Computed values

Ru on Pb's site in galena (PbS) [Fm-3m] was studied in r2SCAN+rVV10 (remark: the spin is unsure), where its number of unpaired electrons (q = +3) equals 3, its number of unpaired electrons (q = +2) equals 2, its number of unpaired electrons (q = +1) equals 1, its number of unpaired electrons (q = 0) equals 0.0, its μ_Ru in the PAW sphere at defect charge state q = +3 equals 1.43 μ_B and its μ_Ru in the PAW sphere at defect charge state q = +2 equals 1.13 μ_B.
Cu on Al's site in GaAlSb2 [P-4m2] (an ordered alloy) was studied in r2SCAN+rVV10 (remark: the spin is unsure), where its number of unpaired electrons (q = -1) equals 1, its number of unpaired electrons (q = -2) equals 0.0 and its μ_Cu in the PAW sphere at defect charge state q = -1 equals 0.09 μ_B.
Within r2SCAN, a calcium dopant on a boron site (Ca_{B}) in c-boron nitride (remark: the spin is unsure) is found to have a number of unpaired electrons (q = 0) of 1 and a number of unpaired electrons (q = -1) of 0.0.
The cobalt interstitial (Co_{i}) in HZO [P-1] (alloy with an ordered atomic arrangement) was studied in r2SCAN (remark: a lower state may be missing), where its number of unpaired electrons (q = +4) equals 3, its number of unpaired electrons (q = +3) equals 2, its number of unpaired electrons (q = +2) equals 1, its number of unpaired electrons (q = 0) equals 1, its number of unpaired electrons (q = -1) equals 0.0 and its μ_Co in the PAW sphere at defect charge state q = +4 equals 2.09 μ_B.
Within r2SCAN, a palladium dopant on a zinc site (Pd_{Zn}) in MgZn3Se4 [P-43m] (alloy with an ordered atomic arrangement) (remark: the spin is unsure) is found to have a number of unpaired electrons (q = 0) of 2, a number of unpaired electrons (q = -1) of 1, a μ_Pd in the PAW sphere at defect charge state q = 0 of 0.93 μ_B and a μ_Pd in the PAW sphere at defect charge state q = -1 of 0.59 μ_B.
Within r2SCAN, a palladium dopant on a titanium site (Pd_{Ti}) in tetragonal perovskite BTO (remark: the perfect host is probably unstable at 0 K; the spin is unsure) is found to have a number of unpaired electrons (q = 0) of 0.0, a number of unpaired electrons (q = -1) of 1, a number of unpaired electrons (q = -2) of 2, a μ_Pd in the PAW sphere at defect charge state q = -1 of 0.62 μ_B and a μ_Pd in the PAW sphere at defect charge state q = -2 of 1.32 μ_B.
A palladium dopant on a gallium site (Pd_{Ga}) in cubic gallium antimonide was studied in r2SCAN+rVV10 (remark: the spin is unsure), where its number of unpaired electrons (q = 0) equals 1, its number of unpaired electrons (q = -2) equals 1, its μ_Pd in the PAW sphere at defect charge state q = 0 equals 0.24 μ_B and its μ_Pd in the PAW sphere at defect charge state q = -2 equals 0.22 μ_B.
A titanium dopant on a cadmium site (Ti_{Cd}) in zinc-blende cadmium telluride [F-43m] was studied in r2SCAN+rVV10 (remark: the spin is unsure), where its number of unpaired electrons (q = +2) equals 0.0, its number of unpaired electrons (q = +1) equals 1, its number of unpaired electrons (q = 0) equals 2, its μ_Ti in the PAW sphere at defect charge state q = +1 equals 0.96 μ_B and its μ_Ti in the PAW sphere at defect charge state q = 0 equals 1.60 μ_B.
The platinum interstitial (Pt_{i}) in In4AsP3 [P-43m] (alloy with an ordered atomic arrangement) was studied in r2SCAN+rVV10 (remark: the spin is unsure; a lower state may be missing), where its number of unpaired electrons (q = +1) equals 1, its number of unpaired electrons (q = 0) equals 0.0 and its μ_Pt in the PAW sphere at defect charge state q = +1 equals 0.24 μ_B.
Within r2SCAN, Cr on Y's site in rhombohedral YOF [R-3m] is found to have a number of unpaired electrons (q = +3) of 0.0, a number of unpaired electrons (q = +2) of 1, a number of unpaired electrons (q = +1) of 2, a number of unpaired electrons (q = 0) of 3, a number of unpaired electrons (q = -1) of 4 and a number of unpaired electrons (q = -2) of 3.